First-principles data

[PBEsol+DMFT] Sr3MnBi2O9 (space group P-3m1, #164): largest lasting moment of a d shell in the paramagnet = 3.247 μB, largest instantaneous moment of a d shell = 3.437 μB
[PBEsol+DMFT] Mn5Sn6 (space group Immm, #71) (remark: not the ground state): largest lasting moment of a d shell in the paramagnet = 3.144 μB, largest instantaneous moment of a d shell = 3.361 μB